Calculated properties

When simple cubic Sn is calculated with PBE, the mean Fermi velocity ⟨vF⟩ is 13.01 10⁵ m/s.

We ran LDA on AuTlAsCl in P3m1 (under 2 GPa pressure) (remark: doubtful) and found that its mean Fermi velocity ⟨vF⟩ is 3.549 10⁵ m/s.